First-principles data

compound	symmetry	system	theory	remark	result
Ni6GaAl	P4/mmm	+2% (001) biaxial strain, out-of-plane dimension fixed	DFT (PBEsol)	doubtful	ΔE vs. the undeformed cell 10.73 meV/atom
MgHfTiO5	Amm2	biaxially strained by -1% in the (100) plane	SevenNet-0 (machine-learned potential)	-	ΔE vs. the undeformed cell 2.501 meV/atom; half-trace of the in-plane stress tensor (compression negative) -3.216 GPa
L12 TaCo3	Pm-3m	biaxially strained by +1.5% in the (110) plane	CHGNet 0.3.0 (machine-learned potential)	-	ΔE vs. the undeformed cell 4.804 meV/atom; half-trace of the in-plane stress tensor (compression negative) 4.082 GPa
CdZn2S3	P3m1	-1.5% uniaxial strain along [11-20]	Stillinger-Weber (force field)	-	ΔE vs. the undeformed cell 1.458 meV/atom; uniaxial stress (tension positive) -1.382 GPa
SiGe	R-3m	uniaxial strain ε = +1.5% along [0001]	Tersoff (force field)	-	ΔE vs. the undeformed cell 2.412 meV/atom; uniaxial stress (tension positive) 2.412 GPa
Ga3AlN4	P3m1	+3.6% shear strain between [0001] and [1-100]	DFT (PBEsol)	-	ΔE vs. the undeformed cell 4.265 meV/atom; shear stress τ 3.401 GPa
Mo6Co7	R-3m	biaxially strained by +0.8% in the (0001) plane	EAM (force field)	-	ΔE vs. the undeformed cell 1.994 meV/atom; half-trace of the in-plane stress tensor (compression negative) 2.890 GPa
NiAs-type molybdenum mononitride	P63/mmc	+2.25% (10-10) biaxial strain, out-of-plane dimension fixed	SevenNet-l3i5 (machine-learned potential)	-	ΔE vs. the undeformed cell 26.41 meV/atom; half-trace of the in-plane stress tensor (compression negative) 17.35 GPa
TaMo	Cmmm	biaxially strained by +1.6% in the (001) plane	MACE-MPA-0 (machine-learned potential)	-	ΔE vs. the undeformed cell 8.089 meV/atom; half-trace of the in-plane stress tensor (compression negative) 4.627 GPa
ZrTa4C5	C2/m	biaxially strained by +2.4% in the (001) plane	r2SCAN meta-GGA	doubtful	ΔE vs. the undeformed cell 27.54 meV/atom
LaYAl2O6	R32	-2.4% biaxial strain in the (0001) plane	PET-OMAD-S (machine-learned potential)	-	ΔE vs. the undeformed cell 17.50 meV/atom; half-trace of the in-plane stress tensor (compression negative) -11.18 GPa
MnZnO2	P3m1	-3% biaxial strain in the (0001) plane	SevenNet-l3i5 (machine-learned potential)	-	ΔE vs. the undeformed cell 9.869 meV/atom; half-trace of the in-plane stress tensor (compression negative) -4.118 GPa
SrTiO3 (strontium titanate)	Amm2	uniaxial strain ε = -0.8% along [100]	rigid-ion Morse (force field)	doubtful	ΔE vs. the undeformed cell 0.415 meV/atom; uniaxial stress (tension positive) -1.434 GPa
La2InAl2Sb	Imm2	-3% (001) biaxial strain, out-of-plane dimension fixed	DFT (PBEsol)	-	ΔE vs. the undeformed cell 22.55 meV/atom; half-trace of the in-plane stress tensor (compression negative) -4.857 GPa
WSSe	Pm	biaxially strained by -1.2% in the (001) plane	GFN1-xTB (tight binding)	-	ΔE vs. the undeformed cell 3.588 meV/atom; half-trace of the in-plane stress tensor (compression negative) -2.751 GPa
FeNi2ZnAl2	Pm	uniaxial strain ε = +2% along [001]	PET-OMat-S (machine-learned potential)	-	ΔE vs. the undeformed cell 2.101 meV/atom; uniaxial stress (tension positive) 2.797 GPa
Pb2SnTiO6	R3m	biaxially strained by -1% in the (0001) plane	DFT (PBE)	-	ΔE vs. the undeformed cell 2.667 meV/atom; half-trace of the in-plane stress tensor (compression negative) -2.902 GPa
CsSnIBr2	P4/mmm	-2% uniaxial strain along [110]	DFT-LDA	-	ΔE vs. the undeformed cell 1.142 meV/atom; uniaxial stress (tension positive) -0.475 GPa
alpha-PbO2-type tin dioxide	Pbcn	+2% (010) biaxial strain, out-of-plane dimension fixed	DFT-LDA	-	ΔE vs. the undeformed cell 12.20 meV/atom; half-trace of the in-plane stress tensor (compression negative) 7.864 GPa
2H-zinc sulfide	-	biaxially strained by +1.2% in the (0001) plane	PBE+D3	-	ΔE vs. the undeformed cell 2.213 meV/atom; half-trace of the in-plane stress tensor (compression negative) 1.923 GPa
NiAg11Sn3Sb	Pm	-3% biaxial strain in the (100) plane	MACE-MPA-0 (machine-learned potential)	-	ΔE vs. the undeformed cell 7.954 meV/atom; half-trace of the in-plane stress tensor (compression negative) -2.308 GPa
MoSeTe	-	two-dimensional crystal, in-plane strain: +3%, biaxial	DFT (PBEsol)	-	ΔE vs. the undeformed cell 21.44 meV/atom; avg. in-plane σ_2D (tension > 0) 3.358 N/m
orthorhombic dicalcium silicide	Pnma	shear strain of +5.4% between the [100] and [010] directions	DFT (PBEsol)	-	ΔE vs. the undeformed cell 8.726 meV/atom; shear stress τ 1.946 GPa
SnGeO4	Cmmm	+1% biaxial strain in the (001) plane	TPSS	-	ΔE vs. the undeformed cell 1.947 meV/atom; half-trace of the in-plane stress tensor (compression negative) 3.143 GPa
Li2PdH4	I4/mmm	biaxially strained by -3% in the (001) plane	DFT (PBEsol)	-	ΔE vs. the undeformed cell 5.827 meV/atom; half-trace of the in-plane stress tensor (compression negative) -3.222 GPa
NiO (nickel oxide)	R-3m	uniaxial strain ε = -1.5% along [11-20]	rigid-ion Morse (force field)	-	ΔE vs. the undeformed cell 1.965 meV/atom; uniaxial stress (tension positive) -4.576 GPa
HfZrVN3	P3m1	biaxially strained by -0.8% in the (0001) plane	PET-OMat-S (machine-learned potential)	-	ΔE vs. the undeformed cell 1.658 meV/atom; half-trace of the in-plane stress tensor (compression negative) -3.015 GPa
Ge2Sb2Te5	Cm	+2.4% uniaxial strain along [010], other dimensions held	SevenNet-0 (machine-learned potential)	-	ΔE vs. the undeformed cell 5.238 meV/atom; uniaxial stress (tension positive) 2.084 GPa
γ-germanium nitride	-	biaxially strained by +0.75% in the (001) plane	r2SCAN meta-GGA	-	ΔE vs. the undeformed cell 1.468 meV/atom; half-trace of the in-plane stress tensor (compression negative) 3.134 GPa
W3MoO12	P4	-3% uniaxial deformation along [001], cell otherwise fixed	DFT (PBE)	-	ΔE vs. the undeformed cell 6.706 meV/atom; uniaxial stress (tension positive) -5.350 GPa
Ti5VO10	Amm2	biaxially strained by +2% in the (001) plane	CHGNet 0.3.0 (machine-learned potential)	-	ΔE vs. the undeformed cell 4.160 meV/atom; half-trace of the in-plane stress tensor (compression negative) 2.943 GPa
LuScSi2O7	C2	biaxially strained by -0.8% in the (010) plane	MACE-MPA-0 (machine-learned potential)	-	ΔE vs. the undeformed cell 1.290 meV/atom; half-trace of the in-plane stress tensor (compression negative) -2.108 GPa